{"compound": "short-circuited metal-insulator-metal stack (metal: Al(111), insulator: wurtzite Al₀.₈₆B₀.₁₄N(0001))", "system": "8 cation planes thick, ordered alloy with zigzag chains of the rarer cation, fcc Al strained to fit the film, abrupt single-domain model, planes counted from the interface that the polarization points away from", "method": "r2SCAN+rVV10", "remark": "not checked against measurements; the electrode is strained by up to 5.2%; an electrode reconstructed", "mean cation Bader charge in cation plane 7 [e]": 2.36, "mean cation Bader charge in cation plane 8 [e]": 2.06}
{"compound": "a shorted capacitor of wurtzite Al0.75Y0.25N (0001) between Mo(110) electrodes", "system": "8 cation planes thick, ordered alloy with zigzag chains of the rarer cation, bcc Mo strained to fit the film, single domain, planes counted from the interface that the polarization points away from", "method": "r2SCAN+rVV10", "remark": "not checked against measurements; the electrode is strained by up to 5.1%; an interface reacted", "mean cation Bader charge in cation plane 7 [e]": 2.27, "mean cation Bader charge in cation plane 8 [e]": 1.86}
{"compound": "a shorted capacitor of tetragonal (P4mm) BaTiO3 (001) between Pt(001) electrodes", "system": "17 cation planes thick, ending in TiO2, fcc Pt strained to fit the film, abrupt single-domain model, with Sn in place of all the outermost cations at its top interface, polarized toward the top interface, reached by spontaneous reversal from the opposite polarity, planes counted from the interface that the polarization points away from", "method": "r2SCAN+rVV10", "remark": "not checked against measurements", "mean cation Bader charge in cation plane 7 [e]": 2.28, "mean cation Bader charge in cation plane 8 [e]": 1.57, "mean cation Bader charge in cation plane 9 [e]": 2.28, "mean cation Bader charge in cation plane 10 [e]": 1.57, "mean cation Bader charge in cation plane 11 [e]": 2.28, "mean cation Bader charge in cation plane 12 [e]": 1.57}
{"compound": "MFM capacitor at V = 0 (film: Pca21 Hf₀.₅Zr₀.₅O₂ (001), both electrodes: Mo (110))", "system": "8 cation planes thick, ordered alloy, bcc Mo strained to fit the film, abrupt single-domain model, polarization counted from cubic fluorite, with Sc in place of all the outermost cations and 1/2 O removed for each outermost cation at its top interface, polarized toward the top interface, planes counted from the interface that the polarization points away from", "method": "r2SCAN+rVV10", "remark": "not checked against measurements; the film became distorted at an interface", "mean cation Bader charge in cation plane 7 [e]": 2.65, "mean cation Bader charge in cation plane 8 [e]": 1.90}